| Compound | Symmetry | Theory | r2SCAN square-wire resistivity ρ (w = 8 nm, T = 300 K) [μΩ-cm] |
|---|---|---|---|
| Li$_{2}$Pd$_{3}$Cu$_{2}$ | P$\bar{3}$m1, trigonal | r2SCAN meta-GGA | 7.6 |
| LaTcSi | P4/nmm, tetragonal | r2SCAN meta-GGA | 93.7 |
| LaRu$_{2}$Si$_{2}$ | I4/mmm, tetragonal | r2SCAN meta-GGA | 20.6 |
| BaRhSn$_{2}$Sb | I4mm, tetragonal | r2SCAN meta-GGA | 57.3 |
| LuAg2In | Fm-3m | r2SCAN meta-GGA | 32.5 |
| BaSn$_{5}$ | P6/mmm, hexagonal | r2SCAN meta-GGA | 50.7 |
| ordered Hf$_{0.5}$Ti$_{0.5}$Ru | Fm$\bar{3}$m, cubic | r2SCAN meta-GGA | 45.0 |
| MgIr2Si | Fm-3m | r2SCAN meta-GGA | 47.6 |
| V$_{6}$RhGa | Pm$\bar{3}$, cubic | r2SCAN meta-GGA | 111.3 |
| RhIrAl2 | Fm-3m | r2SCAN meta-GGA | 38.1 |
| Ca$_{2}$MgPd$_{3}$ | R$\bar{3}$m, rhombohedral | r2SCAN meta-GGA | 21.2 |
| Rh$_{2}$ZnAl | Fm$\bar{3}$m, cubic | r2SCAN meta-GGA | 17.9 |
| Mg$_{2}$Pd$_{4}$Si | P4/mmm, tetragonal | r2SCAN meta-GGA | 18.4 |
| HfSiS | P4/nmm | r2SCAN meta-GGA | 56.8 |
| CaRh$_{2}$B$_{2}$ | Fddd, orthorhombic | r2SCAN meta-GGA | 63.6 |
| ordered YIn$_{0.5}$Al$_{0.5}$ | Fm$\bar{3}$m, cubic | r2SCAN meta-GGA | 52.4 |